| formula | space group | case | functional | remark | result |
|---|---|---|---|---|---|
| Ge2PBr | Pmn2_1, no. 31 | - | rev-vdW-DF2 | - | hole effective mass mh* harmonically averaged over directions 0.421 m0 |
| ordered Mo0.75W0.25Se1.5Te0.5 | - | 2D sheet | DFT (PBEsol) | - | hole effective mass mh* harmonically averaged over directions 0.638 m0; ΔE_mix vs. isostructural 2D W2Se3Te and 2D Mo2Se3Te -2.370 meV per atom |
| ordered YSc0.5AlIn0.5N3 | C2/m, no. 12 | - | r2SCAN meta-GGA | - | hole effective mass mh* harmonically averaged over directions 0.441 m0; mixing energy relative to Y2Sc3InN6 and Y2Al3InN6 in the C2/m structure 51.81 meV per atom |
| WMoS4 | Pmmn | sheet, 1 layer | rev-vdW-DF2 | - | hole effective mass mh* harmonically averaged over directions 0.503 m0 |
| TiC2O6 | C222 | - | DFT (PBEsol) | - | hole effective mass mh* harmonically averaged over directions 1.994 m0; highest phonon frequency at q = 0 for the cell used in the calculation 1228 cm-1 |
| SnGe3O4 | - | sheet | DFT (PBEsol) | doubtful | hole effective mass mh* harmonically averaged over directions 1.237 m0 |
| In2SeS | P3m1 | - | GLLB-SC | - | hole effective mass mh* harmonically averaged over directions 0.272 m0 |
| Mg5CdSe4S2 | Cm, no. 8 | - | GLLB-SC | - | hole effective mass mh* harmonically averaged over directions 0.706 m0 |
| BaLi2GeSe4 | I-42m, no. 121 | - | DFT (PBE) | - | hole effective mass mh* harmonically averaged over directions 0.672 m0 |
| SnGeSi2O8 | P1 | - | r2SCAN meta-GGA | doubtful | hole effective mass mh* harmonically averaged over directions 5.744 m0 |
| Sb4Se5S | Pmn21 | - | r2SCAN meta-GGA | - | hole effective mass mh* harmonically averaged over directions 0.883 m0 |
| SnHfO3 | R-3 | sheet, 2 layers | r²SCAN+rVV10 | - | hole effective mass mh* harmonically averaged over directions 0.745 m0 |